compound  system  method  remark  stable charge state q at EF = EV (amorphous Si₃N₄) [e]  stable defect charge for the Fermi level at the bottom of the conduction band of amorphous Si₃N₄ [e]
N vacancy near the SiO₂/Si₃N₄ interface  3.1 Å into the amorphous Si3N4 from interface 1, at a site bonded to 3 Si  HISS  one site in one model; shallow levels aren't counted  3  -4